{"compound": "amorphous SiO₂ with 4.1×10¹⁴ OH/cm²", "system": "aniline adsorbed, 1.45 nm² surface unit cell", "method": "transition-state theory on rev-vdW-DF2//r²SCAN+rVV10", "remark": "not checked against measurements; one patch of a glass that a learned potential made; the slab has a lower form", "activation energy for molecular desorption from the Arrhenius equation at 250 °C [eV]": 0.92, "log10 of the rate coefficient for molecular desorption in s⁻¹ at 150 °C": 6.3, "log10 of the rate coefficient for molecular desorption in s⁻¹ at 250 °C": 8.5, "log10 of the rate coefficient for molecular desorption in s⁻¹ at 350 °C": 9.9, "log10 of the rate coefficient for molecular desorption in s⁻¹ at 450 °C": 10.9}